With rev-vdW-DF2, we obtain for the reaction CH2* + O* → CH* + OH* on Ir(100) (remark: this method missed its lab check; a lower minimum lies just before the saddle) an activation barrier with respect to the separately adsorbed reactants of 0.53 eV.
Calculations on an Al atom (bonded to 3 Cl, and to F of the surface) of intact adsorbed AlCl3 on β-Si3N4(0001) with 6.0 F and 6.0 NH per nm² (coverage 0.67 per nm²) with HSE06 ΔSCF on r2SCAN+rVV10 geometries (remark: not checked against measurements) yield an Al 2p3/2 binding energy shift relative to Al bonded to 3 Cl in gas-phase AlCl3 of -1.68 eV.
With r2SCAN+rVV10, we obtain for the etch step HBr(g) → Br (on 3 Ni) + H (on 3 Ni) (HBr breaking its H-Br bond) on Ni(111) at zero adsorbate coverage (surface area of 0.83 nm² per cell) (remark: not checked against measurements; no saddle was found) a forward activation energy, relative to the initial state (IS) of 0.00 eV.
With DD-PBE0 on HSE06 geometries, we obtain for Y_Ge in α-quartz germania (charge state +1, total spin 1, approximate point group C1) (remark: a lower, rearranged state exists; the ground state is unsure) a combined contribution of all germanium atoms to the net spin magnetisation of -0.01 electrons, a combined contribution of all oxygen atoms to the net spin magnetisation of 2.02 electrons and a combined contribution of all yttrium atoms to the net spin magnetisation of -0.01 electrons.
Calculations on an In atom (with a share of the trapped electrons; neighbours O at 2.10, 2.11 and 2.13 Å; nearest metal In at 2.76 Å; 1.49 Å from the defect) at an O vacancy with one H 3.4 Å away (charge -1; as H on metal; the missing O was bonded to 3 In and 1 Ga; the metals nearest to the vacant site are In at 1.5 Å, In at 2.0 Å, Ga at 2.2 Å, In at 3.3 Å and Ga at 3.6 Å) in amorphous In-Ga oxide (In:Ga = 1:1) with HSE06 on r2SCAN geometries (remark: such values missed their lab check, which had only other elements; a learned potential made the glass; metals trap two of the electrons, and in HSE06 such forms are almost never as stable as charge +1) yield a quadrupole coupling constant C_Q of ¹¹⁵In of -252 MHz and an asymmetry parameter of the nuclear quadrupole interaction of 0.75.
Calculations on the band of the Si-O stretch of OH bonded to Si (mixed with the bend of OH bonded to Si; motion of the slab's own bonds; 8 modes per cell) at the reacting site after the step O-MoOCl3* + H2O → O-MoOCl2(OH)* + HCl (earlier: MoOCl4 binds at O-H and loses Cl as HCl) on Q³ α-cristobalite SiO2(101) surface (4.9 SiOH nm⁻²) (in-plane cell area of 1.6 nm²) with DFT-PBEsol (remark: such values missed their lab check in r2SCAN+rVV10; the product may have lower forms) yield an intensity-weighted centroid of the harmonic frequencies of 896 cm^-1.
Calculations on the aqueous oxidation of the Si-Si bond of SiF3-SiH2PH2 (a cluster model of phosphorus-doped silicon) by HO2⁻ (3 extra explicit H2O, [etchant] = 1 M, multistep oxidation pathway) with ωB97M-V/SMD//B3LYP-D4 (remark: this method missed its lab check) yield a ΔG of the reactant complex vs. separated reactants (25 °C) of 15.5 kJ mol⁻¹, a free energy of the adduct intermediate relative to the isolated reactants at 25 °C of -58.6 kJ mol⁻¹, a Gibbs energy of the second transition state relative to the separated reactants (2 Si-O bonds form, Si-Si breaks, O-O breaks and H transfer, 25 °C) of -21.9 kJ/mol and a ΔG(separated reactants → product complex) at 25 °C of -610.6 kJ mol⁻¹.
With RPBE on r2SCAN geometries, we obtain for Si migration by the vacancy mechanism in ScAl (space group Pm-3m) (on Al's site, paired with a vacancy of Al) (remark: not checked against measurements) a solute–vacancy binding energy (positive = attractive) of 0.27 eV.
With DFT-r2SCAN, we obtain for polar orthorhombic HfO2 (space group Pca2_1) with 6.25% of the cations replaced by Ba and 12.5% by Nb (zero stress, single Hf26Nb4Ba2O64 SQS, single domain, axis 1 ∥ long axis, axis 3 ∥ P (fluorite reference)) (remark: not checked against measurements) a C44 of 87 GPa, a C55 of 71 GPa and a C66 of 104 GPa.
Calculations on the initial complex formed between Ga(OH)F2 and H2O in the gas phase before protolytic cleavage to Ga(OH)2F and HF (S = 0) with PBE0-D3(BJ)//ωB97X-D3(BJ) (remark: not checked against measurements) yield a ΔH(298 K) relative to separated reactants of -88.2 kJ mol⁻¹.
Calculations on a freestanding [001]-oriented nanowire, 1.28 nm in diameter, of orthorhombic titanium disilicide (space group Fddd, #70) (a < b < c setting, 78 atoms per wire unit cell, composition Ti26Si52) with DFT-r2SCAN (remark: not checked against measurements; partly reconstructed from the ideal cut; magnetic here, unlike the bulk, perhaps spuriously) yield a per-atom excess energy E_exc vs. bulk (0 K) of 0.542 eV atom⁻¹ and an energy relative to bulk, normalised to the nominal surface area (T = 0 K) of 1.98 J m⁻².
With DFT-PBEsol, we obtain for an SnS-type monolayer of SnSiSeTe (Si and Se above, Sn and Te below) (relaxed from a polar start) (remark: not checked against measurements; another form is lower than the polar one) a theoretical band-gap energy of 0.52 eV.